Calculated properties

## monoclinic K2Ti2O5 (C2/m, no. 12)
r2SCAN+D3(BJ)-ATM results
remark: doubtful: it includes the strain energy of another functional's geometry
heat of formation: -2.94 eV per atom

## orthorhombic Ta2CoIrGe2 (Cmm2, no. 35)
optPBE-vdW results
calculated energy band gap: 0.00 eV

## delafossite AgInO2 (R-3m, no. 166), Y_In center, 1-in-7 replacement
TM results
remark: doubtful: it includes the strain energy of another functional's geometry
substitution energy E_sub: -4.42 eV

## tetragonal Mg4In4Sn (I4/mmm, no. 139), (001)-oriented surface, slab thickness = 6.6 Å
DFT-HSE06 results
remark: doubtful
electronic density of states near the Fermi level (within about 0.2 eV): 0.395 states/eV per atom

## tetragonal Sc4BBi2 (I4/mmm, no. 139), Si_Bi center, 1-in-10 replacement
DFT-r2SCAN results
cell parameter a: 4.587 Å
unit-cell parameter c: 15.01 Å
mean dopant–neighbour distance over the 9 closest atoms: 3.012 Å
change in average atomic volume: -1.402 %

## cubic Sr2Ca6IrPd (Fm-3m, no. 225), Pd_i^0 center, 30-atom supercell
r2SCAN+SOC results
electronic density of states near the Fermi level (within about 0.4 eV): 0.658 states/eV per atom

## monoclinic Y2CuAl3 (Cm, no. 8), (010)-oriented surface, slab thickness = 8.9 Å
r2SCAN+SOC results
remark: doubtful
electronic density of states near the Fermi level (within about 0.2 eV): 0.601 states/eV per atom

## orthorhombic Sc2SbSe (Pnma, no. 62), (001)-oriented surface, slab thickness = 20.2 Å
optB88-vdW results
remark: doubtful: it includes the strain energy of another functional's geometry
specific surface energy: 1.39 J/m²